Calculations on InI₃-adsorbed hydroxylated α-Al₂O₃ (0001) surface, 15.3 bridging OH groups/nm² (undissociated, 0.73 molecules/nm²) with r2SCAN+rVV10 yield a surface deformation energy of 1.40 eV, an adsorbate contribution to the deformation energy of 1.32 eV, an interaction energy between the distorted adsorbate and distorted surface of -5.19 eV, a nonlocal dispersion contribution to the adsorption energy of -0.62 eV, a zero-point vibrational energy difference upon adsorption of 0.02 eV and a highest harmonic ν̃ of the adsorbate of 180 cm^-1. With DFT (r2SCAN), we obtain for an In atom (bonded to 6 O; 3.67 Å from the defect) at interstitial H (charge -1; as a hydroxyl; nearest metals Zn at 2.5 Å, In at 2.7 Å, In at 2.8 Å, Ga at 2.9 Å and Zn at 2.9 Å) in amorphous multicomponent oxide with In, Ga and Zn cations in a mole ratio of 2:2:1 (remark: such values missed their lab check, which had only other elements; a learned potential made the glass; it may ionize in a larger cell; metals trap two of the electrons, and in HSE06 such forms are almost never as stable as charge +1; includes a lasting rearrangement of the glass) a nuclear quadrupole interaction constant C_Q(¹¹⁵In) of -88 MHz and a quadrupole asymmetry parameter η of 0.87.